PBE gives the Pt-Ni-Al compound PtNiAl3 (P3m1, No. 156) (ε_[1-100] = -0.8%, uniaxial) a density of states within about 0.2 eV of the Fermi level of 0.216 states/eV per atom, an energy relative to the unstrained cell of 0.548 meV/atom and a uniaxial stress, positive in tension of -1.472 GPa.